PBEsol+DMFT predicts that the Mo_Ta defect (site 3 of 3) in C5 Nb1 Ta3 V1 (space group R3m) (x_Mo = 16.7%) has a max. long-lived d moment (PM state) of 0.197 μ_B and an instantaneous d-shell moment (maximum over sites) of 1.768 μ_B.
DFT (LDA) predicts that the (110) Ca1 Ga3 Ru2 surface (space group Cmcm) (18.1 Å thin film) has a WF of 3.71 eV.
BEEF-vdW predicts that the (100) Mg2 Rh2 Zn1 surface (space group P4/mbm) (12.9 Å thin film) (remark: doubtful) has a N(E) within ~0.2 eV of E_F of 0.349 states/eV per atom.
r2SCAN+D3(BJ)-ATM gives InSe3 (space group P1) a calculated direct band gap of 1.031 eV.
DFT-PBEsol predicts that SrMgAg2Zn2 (space group P-3m1) has a formation energy of -0.23 eV/atom.
rev-vdW-DF2 gives In2Ga4SeS5 (space group Cm) a formation energy of -0.64 eV/atom.
DFT-PBEsol predicts that Ca1 Pb2 Te3 (space group P-3m1) has a hole effective mass m_h* harmonically averaged over directions of 0.179 m_0, a G_Hill of 24.56 GPa, an isotropic Young's modulus in the Voigt–Reuss–Hill (VRH) scheme of 61.95 GPa, an elastic stiffness coefficient c11 of 73.62 GPa and an elastic stiffness coefficient c12 of 21.27 GPa.
rVV10 predicts that the Pt_S^{×} defect in Pt1 S1 Te1 (space group C2/m) (vs. pure elements, 36 atoms/cell) has a formation energy of 0.67 eV.
r2SCAN+rVV10 gives the v_Ga^{×} defect (4-fold site) in Ga2 In1 O6 Sc1 (space group Cm) (vs. pure elements, 30 atoms/cell) a formation energy of 9.50 eV.
LDA (VWN) predicts that As1 Br2 Sb1 Sr4 (space group I-4m2) has a calculated E_g of 1.00 eV.
rev-vdW-DF2 gives the N_O defect in Ba3 Mg1 O1 (space group Pm-3m) (site fraction 1/8) (remark: doubtful: the cell isn't fully relaxed) a N(E) within ~0.4 eV of E_F of 0.847 states/eV per atom.
HSE12s gives TmAl2 (space group Fd-3m) a largest local spin magnetic moment μ_spin of 2.057 μ_B.